[ωB97M-V//ωB97X-D3(BJ)] the gas-phase dissociation SnH3I⁻ → SnH2I⁻ + H (remark: not checked against measurements): fragmentation energy at 0 K = 1.33 eV
[ωB97M-V//ωB97X-D3(BJ)] gas-phase fragmentation of the HfH2F2⁻ anion to H⁻ and neutral HfHF2 (remark: not checked against measurements): fragmentation energy at 0 K = 3.01 eV
[ωB97M-V//ωB97X-D3(BJ)] gas-phase dissociation WO2(NMe2)⁻ → WO(NMe2) + O⁻ (remark: not checked against measurements): fragmentation energy at 0 K = 7.77 eV
[ωB97M-V//ωB97X-D3(BJ)] reaction AsCl3⁺(g) → AsCl2(g) + Cl⁺(g) (remark: not checked against measurements): fragmentation energy at 0 K = 5.77 eV
[ωB97M-V//ωB97X-D3(BJ)] the gas-phase dissociation B(GeH3)Cl2⁺ → B(GeH3)Cl + Cl⁺ (remark: not checked against measurements): fragmentation energy at 0 K = 8.62 eV
[ωB97M-V//ωB97X-D3(BJ)] gas-phase dissociation ZnEtCl⁻ → ZnCl⁻ + C2H5 (remark: not checked against measurements): fragmentation energy at 0 K = 0.99 eV
[ωB97M-V//ωB97X-D3(BJ)] splitting of Ga(SiH3)3⁺ in vacuum into neutral Ga(SiH3)2 and the SiH3 cation (remark: not checked against measurements): fragmentation energy at 0 K = 2.61 eV
[ωB97M-V//ωB97X-D3(BJ)] the gas-phase dissociation TaF5(C2H4)⁻ → TaF4(C2H4) + F⁻ (remark: not checked against measurements): fragmentation energy at 0 K = 4.08 eV
[ωB97M-V//ωB97X-D3(BJ)] gas-phase dissociation RhMe(CO)3⁻ → Rh(CO)3 + CH3⁻ (remark: not checked against measurements): fragmentation energy at 0 K = 3.21 eV
[ωB97M-V//ωB97X-D3(BJ)] the gas-phase dissociation SiMe2(OtBu)⁻ → SiMe2 + OtBu⁻ (remark: not checked against measurements): fragmentation energy at 0 K = 2.94 eV
[ωB97M-V//ωB97X-D3(BJ)] gas-phase dissociation TiMeF2⁻ → TiMeF + F⁻ (remark: not checked against measurements; a ground state's spin is unsure): fragmentation energy at 0 K = 3.92 eV
[ωB97M-V//ωB97X-D3(BJ)] gas-phase dissociation Al(O2CH)3⁻ (rearranged) → Al(O2CH)2⁻ (rearranged) + O2CH (remark: not checked against measurements; the ion is at best metastable): fragmentation energy at 0 K = 4.34 eV
[ωB97M-V//ωB97X-D3(BJ)] the gas-phase dissociation TeOBr⁺ → TeO + Br⁺ (remark: not checked against measurements): fragmentation energy at 0 K = 4.60 eV
[ωB97M-V//ωB97X-D3(BJ)] gas-phase dissociation CuCl(PMe3)⁺ → Cu(PMe3)⁺ + Cl (remark: not checked against measurements; the double hybrid and the other functionals disagree): fragmentation energy at 0 K = 1.71 eV
[ωB97M-V//ωB97X-D3(BJ)] the gas-phase dissociation HfCl3(O2CH)⁺ → HfCl3⁺ + O2CH (remark: not checked against measurements): fragmentation energy at 0 K = 2.86 eV
[ωB97M-V//ωB97X-D3(BJ)] the gas-phase dissociation LaCl2(NMe2)⁻ → LaCl2 + NMe2⁻ (remark: not checked against measurements): fragmentation energy at 0 K = 4.18 eV
[ωB97M-V//ωB97X-D3(BJ)] gas-phase dissociation GeH2(thf)⁺ → GeH2 + THF⁺, thf: tetrahydrofuran (remark: not checked against measurements): fragmentation energy at 0 K = 2.90 eV
[ωB97M-V//ωB97X-D3(BJ)] the gas-phase dissociation tBuOH⁺ → CH3C(CH2)(CH3)OH + H⁺, parent molecule: tert-butanol (remark: not checked against measurements): fragmentation energy at 0 K = 8.20 eV
[ωB97M-V//ωB97X-D3(BJ)] loss of NiPr2 from gas-phase SnCl3(NiPr2)⁺ to form SnCl3⁺ (remark: not checked against measurements; the ion is at best metastable): fragmentation energy at 0 K = 3.26 eV
[ωB97M-V//ωB97X-D3(BJ)] gas-phase dissociation In(OiPr)⁺ → In⁺ + OiPr (remark: not checked against measurements): fragmentation energy at 0 K = 1.02 eV
[ωB97M-V//ωB97X-D3(BJ)] gas-phase dissociation InMe2(dmp)⁺ → InMe2 + dmp⁺ (rearranged), dmp: 3-dimethylaminopropyl (remark: not checked against measurements): fragmentation energy at 0 K = 1.18 eV
[ωB97M-V//ωB97X-D3(BJ)] the gas-phase dissociation MoCp2Cl⁺ → MoCpCl⁺ + Cp (remark: not checked against measurements; a ground state's spin is unsure): fragmentation energy at 0 K = 3.97 eV
[ωB97M-V//ωB97X-D3(BJ)] the gas-phase dissociation BiOCl⁻ → BiO⁻ + Cl (remark: not checked against measurements): fragmentation energy at 0 K = 3.72 eV
[ωB97M-V//ωB97X-D3(BJ)] reaction LaCl3(PH3)⁺(g) → LaCl2(PH3)(g) + Cl⁺(g) (remark: not checked against measurements): fragmentation energy at 0 K = 9.21 eV
[ωB97M-V//ωB97X-D3(BJ)] gas-phase dissociation MoCl4(OiPr)⁻ → MoCl4 + OiPr⁻ (remark: not checked against measurements): fragmentation energy at 0 K = 4.34 eV
[ωB97M-V//ωB97X-D3(BJ)] the gas-phase dissociation NiCp⁺ → Ni + Cp⁺ (remark: not checked against measurements; unsure, as CCSD(T) disagrees): fragmentation energy at 0 K = 4.32 eV
[ωB97M-V//ωB97X-D3(BJ)] the gas-phase dissociation SiEt2Cl2⁺ → SiEtCl2 + C2H5⁺ (remark: not checked against measurements): fragmentation energy at 0 K = 2.31 eV
[ωB97M-V//ωB97X-D3(BJ)] reaction ReO2F2⁺(g) → ReOF2(g) + O⁺(g) (remark: not checked against measurements): fragmentation energy at 0 K = 9.77 eV
[ωB97M-V//ωB97X-D3(BJ)] gas-phase reaction SiFClI⁻ → SiFI⁻ + Cl (remark: not checked against measurements): fragmentation energy at 0 K = 4.75 eV
[ωB97M-V//ωB97X-D3(BJ)] splitting of HfCl3(NH2)⁺ in vacuum into neutral HfCl3 and the NH2 cation (remark: not checked against measurements): fragmentation energy at 0 K = 5.92 eV
[ωB97M-V//ωB97X-D3(BJ)] gas-phase dissociation Ti(NCO)(OMe)3⁻ → Ti(OMe)3⁻ + NCO (remark: not checked against measurements): fragmentation energy at 0 K = 5.32 eV
[ωB97M-V//ωB97X-D3(BJ)] gas-phase reaction AsH(SiH3)⁻ → As(SiH3)⁻ + H (remark: not checked against measurements): fragmentation energy at 0 K = 3.07 eV